Simulation summary

Al<sub>3</sub>NiGd<sub>3</sub>Ge<sub>2</sub> in P-62m, hexagonal by MACE-MPA-0 (machine-learned potential) → G<sub>VRH</sub> 47.66 GPa, VRH-averaged elastic modulus E 119.2 GPa, elastic stiffness coefficient c<sub>11</sub> 120.1 GPa, elastic stiffness coefficient c<sub>12</sub> 58.14 GPa, elastic stiffness coefficient c<sub>13</sub> 50.22 GPa, elastic stiffness coefficient c<sub>33</sub> 162.8 GPa
BSb in P4<sub>2</sub>/mnm, tetragonal by AM05 → volume 18.9 Å³ per atom